BrF2GeNa in P21/m
functional: rev-vdW-DF2
hole mass (harmonic mean over directions): 1.744 m_e

MgCu2SiS2Se2 in Fmm2
functional: PBEsol+D3(BJ)
hole mass (harmonic mean over directions): 0.474 m_e

CdHgMg4S4Se2 in Pm
functional: DFT-HSE06
hole mass (harmonic mean over directions): 0.430 m_e

Ag2BInSe4 in I-4
functional: SCAN+rVV10
hole mass (harmonic mean over directions): 0.654 m_e

IO2PbSb in Cmcm
functional: MS0
remark: doubtful
hole mass (harmonic mean over directions): 0.991 m_e

SbVO4 in Pbcn
functional: DFT-PBEsol
remark: doubtful: two programs disagree under PBEsol
hole mass (harmonic mean over directions): 1.208 m_e

HfN2OZr in I4mm
functional: DFT-r2SCAN
remark: doubtful
hole mass (harmonic mean over directions): 0.600 m_e

beta-indium monoselenide, 2D sheet, 2-layer slab
functional: r2SCAN+rVV10
hole mass (harmonic mean over directions): 2.969 m_e

ordered Sc2Te0.5Se2.5 in C2
functional: OFR2
hole mass (harmonic mean over directions): 0.386 m_e

BrCa2ClFH in I212121
functional: MVS
remark: doubtful
hole mass (harmonic mean over directions): 1.553 m_e

Bi2MgTe4 in R-3m, 2D sheet, 1 monolayer
functional: DFT (LDA)
hole mass (harmonic mean over directions): 0.427 m_e

Cd6Se5Te in P31m
functional: N12
hole mass (harmonic mean over directions): 0.180 m_e